r²SCAN run on NbO4V (space group Cmmm) finished: magnetic moment per atom = 0.33 μ_B/atom